{"formula": "HfZrO4", "sg": "P21", "case": "C on Hf's site, an ordered alloy", "xc": "DD-RSH-CAM", "distance from the C atom to its nearest neighbour, O (charge +1) [Å]": 1.26, "displacement of the C atom from the lattice site (charge +1) [Å]": 1.29, "distance from the C atom to its nearest neighbour, O (charge 0) [Å]": 1.26, "displacement of the C atom from the lattice site (charge 0) [Å]": 1.29, "distance from the C atom to its nearest neighbour, O (charge -2) [Å]": 1.29, "displacement of the C atom from the lattice site (charge -2) [Å]": 1.65}
{"formula": "rutile SnO2", "sg": "P42/mnm", "case": "C on O's site", "xc": "DD-RSH-CAM", "remark": "this charge state isn't settled", "distance from the C atom to its nearest neighbour, O (charge +6) [Å]": 1.25, "displacement of the C atom from the lattice site (charge +6) [Å]": 1.94, "distance from the C atom to its nearest neighbour, O (charge +4) [Å]": 1.27, "displacement of the C atom from the lattice site (charge +4) [Å]": 3.02, "distance from the C atom to its nearest neighbour, O (charge +3) [Å]": 1.26, "displacement of the C atom from the lattice site (charge +3) [Å]": 3.06}
{"formula": "rhombohedral YOF", "sg": "R3̄m", "case": "C interstitial (Cᵢ)", "xc": "DFT-r2SCAN", "distance from the C atom to its nearest neighbour, O (charge +4) [Å]": 1.28, "distance from the C atom to its nearest neighbour, O (charge +2) [Å]": 1.34, "distance from the C atom to its nearest neighbour, O (charge +1) [Å]": 1.43, "distance from the C atom to its nearest neighbour, O (charge 0) [Å]": 1.52}
{"formula": "t-HfO₂", "case": "C atom occupying a Hf lattice site (CHf)", "xc": "DD-RSH-CAM", "remark": "this charge state isn't settled", "distance from the C atom to its nearest neighbour, O (charge -2) [Å]": 1.32, "displacement of the C atom from the lattice site (charge -2) [Å]": 0.73, "distance from the C atom to its nearest neighbour, O (charge -3) [Å]": 1.44, "displacement of the C atom from the lattice site (charge -3) [Å]": 0.75}